Zr2NiPdSn2 [P-4m2, no. 115] by PBE0 (remark: doubtful: it includes the strain energy of another functional's geometry) → ΔE_mix vs. F-43m ZrNiSn and F-43m ZrPdSn 10.96 meV/atom